Simulation summary

Compound	Symmetry	Method	Remark	Formation energy [eV per atom]
Te4TiW	Cmm2, No. 35	rSCAN	doubtful: it includes the strain energy of another functional's geometry	-0.33
BaLa2MgO5	Immm, No. 71	MACE-MPA-0 (machine-learned potential)	-	-3.20
HfW2O8	P-3m1	HSE06+D3(BJ)	doubtful: it includes the strain energy of another functional's geometry	-2.46
CuSb3Sr2Zn2	P6_3/mmc, No. 194	PBEsol	-	-0.56